compound & space group & case & method & remark & workfunction [eV] \\
\hline
Sc2PTe2 & R-3m, rhombohedral & 2D sheet, 3 layers & rVV10 & - & 5.6 \\
In2Cu2Sb(100) surface & C2/m, monoclinic & 12.9 Å film & TASK & - & 4.0 \\
Ag3LaSb2(10-10) surface & P-3m1, trigonal & 8.0 Å film & PBEsol+D3 & - & 4.1 \\
MgLaZn2In & I-4m2 & (100) surface, 4.4 Å film & r2SCAN+D4+SOC & - & 3.6 \\
YLa2Mg(100) surface & I-4m2, tetragonal & 4.9 Å film & PBEsol & - & 2.8 \\
ZrYPSe(11-20) surface & R3m, rhombohedral & 5.7 Å film & PBEsol & - & 3.3 \\
Sn2Sc6Si(10-10) surface & P-62m, hexagonal & 6.6 Å film & PBEsol & - & 3.7 \\
Pd6LaTe2(100) surface & I4mm, tetragonal & 4.1 Å film & PBEsol & - & 4.1 \\
ZnLaMg(10-10) surface & P-62m, hexagonal & 6.4 Å film & PBEsol & - & 2.8 \\
BiAu & - & (001)-oriented film, about 12 Å thick, with Ag for the outermost Au & HSE12s+SOC & - & 4.3 \\
Ca3AuIn3Ge2 & P-62m & (10-10) surface, 12.7 Å film & r2SCAN & - & 3.2 \\
Ga4Cu2NiSr(10-10) surface & R-3m, rhombohedral & 5.9 Å film & AM05 & - & 3.7 \\
CuPt2SrSi2 & - & (10-10)-oriented film, about 11 Å thick (on the ordered crystal's own axes), with Pd for the outermost Pt & HSE12 & doubtful & 4.3 \\
VTi2N3(010) surface & P21/m, monoclinic & 8.8 Å film & MGGAC & - & 3.2 \\
Sc2MgSe(11-20) surface & R-3m, rhombohedral & 5.4 Å film & r2SCAN & - & 3.2 \\
TiPt5 & Cmmm & (100) surface, 9.7 Å film & AM05 & - & 5.0 \\